DFT results

LDA gives the neutral point defect Vac_Ge in BaPd2Ge in P6_3/mmc (simulation box of 32 atoms) a mean density of states in a window of roughly ±0.4 eV centred on EF of 0.548 states/eV per atom.
MGGAC gives antiperovskite MgCo3C a mean density of states in a window of roughly ±0.4 eV centred on EF of 0.648 states/eV per atom, a spin polarisation near the Fermi level of -56.77 % and a maximum site-projected spin moment of 1.590 Bohr magnetons.
r²SCAN predicts that the neutral point defect Fe_i in Ba2Fe2OSe2F2 in I4/mmm (simulation box of 36 atoms) has a mean density of states in a window of roughly ±0.4 eV centred on EF of 0.147 states/eV per atom, a spin polarisation near the Fermi level of -99.48 %, a net magnetic moment of the simulation cell (spin only) of 34 Bohr magnetons and a maximum site-projected spin moment of 3.382 Bohr magnetons.
SG4 gives Li substituting for Pd (site 2 of 3) in Mg2Pd3Sn2 in R3m (1 in 12) a mean density of states in a window of roughly ±0.4 eV centred on EF of 0.381 states/eV per atom.
LDA predicts that a 2D sheet of Nb3Se2 (remark: doubtful) has a mean density of states in a window of roughly ±0.4 eV centred on EF of 0.460 states/eV per atom.
HSE06 gives Ca3Ni2Ga3 in P-1 a mean density of states in a window of roughly ±0.4 eV centred on EF of 0.391 states/eV per atom.
r²SCAN gives ordered Cs2MgPbAs1.5P0.5 in Fmm2 a mean density of states in a window of roughly ±0.4 eV centred on EF of 0.192 states/eV per atom and an enthalpy of mixing ΔH_mix from the P-4m2 end members Cs2MgPbP2 and Cs2MgPbAs2 of 0.322 meV atom⁻¹.
HSE06 gives the point defect P_Se in In3Se in R-3m (substituted fraction x = 1/7) a mean density of states in a window of roughly ±0.4 eV centred on EF of 0.337 states/eV per atom.
PBEsol predicts that the neutral point defect Vac_Cr (6-fold site) in CuCr5Se8 in I-4m2 (simulation box of 28 atoms) has a mean density of states in a window of roughly ±0.4 eV centred on EF of 0.376 states/eV per atom, a spin polarisation near the Fermi level of 79.72 %, a net magnetic moment of the simulation cell (spin only) of 24 Bohr magnetons and a maximum site-projected spin moment of 2.965 Bohr magnetons.
LDA gives Ni4AuAl3 in P4/mmm a mean density of states in a window of roughly ±0.4 eV centred on EF of 0.478 states/eV per atom.
rVV10 predicts that As substituting for S (site 3 of 4) in W2MoVS8 in Imm2 (1 in 16) has a mean density of states in a window of roughly ±0.4 eV centred on EF of 0.476 states/eV per atom.
PBEsol gives Y2ScTi3Pt3 in Amm2 a mean density of states in a window of roughly ±0.4 eV centred on EF of 1.044 states/eV per atom and an enthalpy of mixing ΔH_mix from the P-62m end members ScTiPt and YTiPt of 2.586 meV atom⁻¹.
r²SCAN predicts that the point defect Cd_Mg in MgAuBiTe3 in P2_1/m (substituted fraction x = 1/4) has a mean density of states in a window of roughly ±0.4 eV centred on EF of 0.219 states/eV per atom.
PBEsol predicts that the point defect Ir_Co in ZrTaCo4 in F-43m (substituted fraction x = 1/16) has a mean density of states in a window of roughly ±0.4 eV centred on EF of 1.323 states/eV per atom, a spin polarisation near the Fermi level of -14.50 %, a net magnetic moment of the simulation cell (spin only) of 5.873 Bohr magnetons and a maximum site-projected spin moment of 0.467 Bohr magnetons.
HSEsol predicts that the neutral point defect In_i in indium monobismuthide in Cmce (simulation box of 32 atoms) has a mean density of states in a window of roughly ±0.4 eV centred on EF of 0.446 states/eV per atom.
r²SCAN+rVV10 gives Cu6GaO8 in I4/mmm a mean density of states in a window of roughly ±0.4 eV centred on EF of 0.429 states/eV per atom.
r²SCAN predicts that Hf5Ti2C7 in P-1 has a mean density of states in a window of roughly ±0.4 eV centred on EF of 0.135 states/eV per atom.
LDA gives the point defect C_P in CaIrNiP2 in I-4m2 (substituted fraction x = 1/10) a mean density of states in a window of roughly ±0.4 eV centred on EF of 0.499 states/eV per atom.
PBEsol predicts that Ca4AuAg2 in R-3m has a mean density of states in a window of roughly ±0.4 eV centred on EF of 0.677 states/eV per atom.
vdW-DF2 gives the neutral point defect Vac_Si (site 1 of 6) in SnSi3C in R3m (simulation box of 40 atoms) a mean density of states in a window of roughly ±0.4 eV centred on EF of 0.165 states/eV per atom.
MS-PBEl gives In substituting for Si (4-fold site) in Ca2Rh4AlSi3 in C222 (1 in 9) a mean density of states in a window of roughly ±0.4 eV centred on EF of 0.410 states/eV per atom.
HSE03 predicts that NbRu2Zn in Immm has a mean density of states in a window of roughly ±0.4 eV centred on EF of 0.652 states/eV per atom.
LDA gives the neutral point defect Vac_Ge (site 1 of 2) in Mn2FeGe3 in Cmmm (simulation box of 36 atoms) a mean density of states in a window of roughly ±0.4 eV centred on EF of 0.561 states/eV per atom, a spin polarisation near the Fermi level of -28.01 % and a maximum site-projected spin moment of 2.688 Bohr magnetons.
r²SCAN predicts that the point defect Fe_Ni (site 2 of 2) in Sc4CoNi3 in P4/mmm (substituted fraction x = 1/12) has a mean density of states in a window of roughly ±0.4 eV centred on EF of 0.569 states/eV per atom, a spin polarisation near the Fermi level of 2.76 % and a maximum site-projected spin moment of 1.388 Bohr magnetons.
r²SCAN+D3(BJ) gives TaNb2WS8 in P-6m2 a mean density of states in a window of roughly ±0.4 eV centred on EF of 0.508 states/eV per atom.
HSE06 gives the neutral point defect Ru_Al (next to 6 Al and 8 Ru) in Ru3PdAl4 in Pmmm (simulation box of 32 atoms) a mean density of states in a window of roughly ±0.4 eV centred on EF of 0.287 states/eV per atom.
r²SCAN gives the point defect Ru_Ir in tetragonal VIr (substituted fraction x = 1/16) a mean density of states in a window of roughly ±0.4 eV centred on EF of 1.020 states/eV per atom.
PBEsol predicts that the point defect Pt_Au (6-fold site) in Ni2AuIn2 in P3m1 (substituted fraction x = 1/6) has a mean density of states in a window of roughly ±0.4 eV centred on EF of 0.590 states/eV per atom.
r²SCAN+SOC predicts that Ti2RhPtCu2Al2 in P-4m2 has a mean density of states in a window of roughly ±0.4 eV centred on EF of 0.519 states/eV per atom.
HSE06 gives the point defect Pb_Al (8-fold site) in RhCo2NiAl4 in R-3m (doped with 25% lead) a mean density of states in a window of roughly ±0.4 eV centred on EF of 0.215 states/eV per atom, a spin polarisation near the Fermi level of 17.52 %, a net magnetic moment of the simulation cell (spin only) of 3.065 Bohr magnetons and a maximum site-projected spin moment of 1.702 Bohr magnetons.
HSE06+D3(BJ) predicts that the neutral point defect S_W (site 2 of 2) in ordered NbWS3.5Te0.5 in P3m1 (simulation box of 36 atoms) (remark: doubtful: the cells may differ in a second way, such as a distortion that only some of them made, so their differences needn't come from the stated change) has a mean density of states in a window of roughly ±0.4 eV centred on EF of 0.290 states/eV per atom.
PBEsol predicts that Cd substituting for Pd (site 4 of 4) in Pt2Pd9Cu in P4/mmm (11.1% Cd) has a mean density of states in a window of roughly ±0.4 eV centred on EF of 1.244 states/eV per atom.